First-principles data

According to r2SCAN meta-GGA, TiAg$_3$ (Pmmn, no. 59) has a formation energy per atom of 0.08 eV atom⁻¹.
According to r2SCAN+rVV10 (on a learned potential's structures, which DFT didn't relax again where its forces were small, with any size correction from that potential's own relaxations), HgCd$_3$Te$_4$ (I-42m, no. 121) (ion: Ag, by: interstitial, directions: 1) has an interstitial Ag migration barrier along the lowest-energy path of 0.14 eV.
At the r2SCAN meta-GGA level, HfSbTe (Immm, no. 71) shows a lowest energy change on exchanging the positions of two dissimilar atoms of 0.74 eV.
At the r2SCAN+U level, Mg$_3$Co$_3$(AsO$_4$)$_4$ (P-1, no. 2) shows a maximum magnetic moment on an individual atom of 2.61 μB, a saturation magnetization of 0.00 T and an energy by which FM order is favored over the best competing order of -3 meV per magnetic atom.
According to r2SCAN meta-GGA, Mg$_8$Cd$_{15}$SnS$_{24}$ (P1, no. 1) (gap: own, wavelength: 589, thickness: 500) has a calculated absorption onset relative to the band gap of 0.45 eV, a calculated Kane parameter E$_p$ for the transition across the lowest direct bandgap of 0.00 eV, a RI at 589 nm of 2.36 and a birefringence Δn at 589 nm of 0.023.
At the r2SCAN+D4 level, the (100) facet of Sb$_2$TeS$_5$ (Cmcm, no. 63) (remark: perhaps lowered by a distortion) shows a surface energy σ of 0.18 J/m^2.
According to r2SCAN+rVV10, CaIn$_3$ (P6$_3$/mmc, no. 194) has an atomic volume of 25.4 Å^3/atom.
According to r2SCAN+rVV10, BaBr$_4$ (P-1, no. 2) has a bulk modulus B$_0$ of 20 GPa.
At the r2SCAN+rVV10 level, CuHg$_2$BTe$_4$ (I-4, no. 82) shows a calculated lowest direct bandgap of 0.20 eV.
According to r2SCAN meta-GGA, the (11-23) surface of Cr3N2 (R-3c) has an electron work function of 4.32 eV.
At the r2SCAN meta-GGA level, ScTaO$_4$ (C2/m, no. 12) shows a formation energy per atom of -3.46 eV atom⁻¹.
At the r2SCAN meta-GGA level, the (015) surface of HfNb2Mo (Immm) shows a surface energy σ of 2.40 J/m^2.
At the r2SCAN+rVV10 level, Hf$_6$Pd$_7$Al$_{16}$ (Fm-3m, no. 225) shows a D$_{calc}$ of 8.05 g/cm³, an energy relative to competing phases of -27 meV/atom, an atomization energy per atom of 5.27 eV atom⁻¹ and a total density of states (TDOS) at E$_F$ of 0.23 per eV per atom.
According to r2SCAN meta-GGA, zinc-blende BSb has a D$_{calc}$ of 6.09 g/cm³, an energy relative to competing phases of 304 meV/atom and an atomization energy per atom of 4.06 eV atom⁻¹.
According to r2SCAN+rVV10, BaGa (R-3m) has a calculated energy band gap of 0.00 eV.
According to RPBE, the (001) surface of Zr2CoSi2 (C2/m) (slab: large) has an E$_{ads}$(H) from RPBE of -0.82 eV.
According to r2SCAN+rVV10, Zr$_8$In (I4/mmm, no. 139) has a D$_{calc}$ of 6.85 g/cm³, an energy relative to competing phases of 39 meV/atom, an atomization energy per atom of 5.71 eV atom⁻¹ and a total density of states (TDOS) at E$_F$ of 0.95 per eV per atom.
At the r2SCAN+rVV10 level, the (10-14) facet of KYbSe$_2$ (R-3m, no. 166) shows an electron work function of 4.90 eV.
According to r2SCAN, without spin-orbit coupling, over all directions, Bi$_2$Zr$_4$O$_{11}$ (C2/c, no. 15) has an electron effective mass of 0.83 m_e.
At the DD-r2SCANH with spin-orbit coupling level, Mg$_2$SeS (R-3m, no. 166) shows a calculated energy band gap of 3.57 eV.
At the r2SCAN meta-GGA level, La$_3$Mg$_4$Si$_4$ (Immm, no. 71) shows a formation energy per atom of -0.53 eV atom⁻¹.
At the TDDFT on the F centre (PBE0, in an embedded cluster) level, Cs$_2$CaCl$_4$ (I4/mmm, no. 139) shows a TDDFT mean energy of the F-centre absorption band of 2.22 eV, a F-centre excitation energy (lowest band component, TD-DFT) of 2.10 eV and a F-center band splitting (TDDFT) of 0.37 eV.
At the r2SCAN meta-GGA level, Tl$_4$Nb$_4$O$_{13}$ (Pmma, no. 51) shows a formation energy per atom of -2.25 eV atom⁻¹.
At the r2SCAN meta-GGA level, a dilute C solute in Zr2TiN3 (Immm) shows a ΔH$_{sol}$(C on N site) of -1.35 eV, a solution energy of C on the N site at saturation of -0.08 eV and a change in supercell volume on replacing one nitrogen atom with carbon of 1.9 Å³.